Calculated properties

With SevenNet-0 (machine-learned potential), we obtain for CoNi3Al4 [Im-3m] an excess enthalpy over a mechanical mixture of Pm-3m NiAl and Pm-3m CoAl of 1.976 meV/atom.